First-principles data

α-aluminium fluoride, Nb_Al center; r2SCAN; distance from the Nb atom to its nearest neighbour, F (charge +1) 1.96 Å; displacement of the Nb atom from the lattice site (charge +1) 0.00 Å; distance from the Nb atom to its nearest neighbour, F (charge 0) 2.04 Å; displacement of the Nb atom from the lattice site (charge 0) 0.00 Å; distance from the Nb atom to its nearest neighbour, F (charge -1) 2.13 Å; displacement of the Nb atom from the lattice site (charge -1) 0.00 Å